Computed values

According to r2SCAN meta-GGA, Ra5Nb2O10 (space group C2) has a density of 8.09 g/cm^3, an E_hull (compound itself excluded from the hull) of 30 meV/atom and an energy of cohesion of 5.82 eV per atom.
At the r2SCAN meta-GGA level, Dy3 Pb1 Pd2 Y2 (space group I-42m, No. 121) shows a ΔEf of -0.7 eV per atom.
At the DFT code (PBEsol) level, Si: silicon with 1 N and 2 O added, and 2 Si removed, in charge state −1, structure 0111a0 shows an E − E_initial of -0.21 eV.
At the r2SCAN meta-GGA level, Ca1 Ge2 La2 Pt1(100) surface (space group C2/m, No. 12) shows a surface energy γ of 0.6 J/m^2.
At the HSE06 hybrid DFT level, Mg3 O4 Zn1 (space group P4/mmm, No. 123) shows a calculated band gap of 4.5 eV.
At the HSE (33% exact exchange) defect energies in mass action level, SnS grown in a hydrogen ambient (10^−2 bar, 250 °C, anion share 1) with Na at a doping level of 10^18.35 cm⁻³ and given a post-growth anneal at 250 °C (remark: hydrogen from H2 or its compound with the anion, whichever gives it the lower chemical potential) shows a log10 of the p-type carrier density in 1/cm³ of 18.36 and a chemical-potential supersaturation of -0.0805 eV.
According to r2SCAN+rVV10, Ba1 H1 N1 (space group Pnma, No. 62) has a ΔEf of -0.8 eV per atom. In experiments on Ba1 H1 N1 (Fm-3m), the formation enthalpy is -225 kJ/mol, or -0.777 eV/atom (298 K).
According to r2SCAN meta-GGA, Cu2 In1 Lu2 (space group P4/mbm, No. 127) has a cell volume per atom of 20 Å3/atom.
According to our DFT code (r2SCAN), a crystal of GaAs grown at anion share 0.6 and a temperature of 750 °C, with beryllium doping of 10^17 per cm³ has a log10 of the p-type carrier density in 1/cm³ of 16.98, a log10 of the compensating charge density in cm⁻³ of 12.05, a log₁₀(solubility/cm⁻³) of 20.64 and a chemical-potential supersaturation of -1.42 eV.
According to HSE06 hybrid DFT, Cl2 Mo1 O2 (space group P2_1, No. 4) has a calculated smallest direct band-gap energy Eg,dir of 3.06 eV.
At the VASP (PBEsol) level, aluminum-doped 4H-SiC with a doping concentration of 10^20.7 cm⁻³, annealed at 1250 °C after growth at 2200 °C, an anion share of 1 and a hydrogen pressure of 10^−3 bar (remark: hydrogen from H2 or its compound with the anion, whichever gives it the lower chemical potential) shows a log10 of the p-type carrier density in 1/cm³ of 20.70, a thermal ionisation energy of the acceptor of 0.160 eV and a chemical-potential supersaturation of -0.00406 eV.
At the r2SCAN+rVV10 level, Ca2Y6S7 (space group Fm-3m) shows a net magnetic moment μ of 0.0 μB per atom.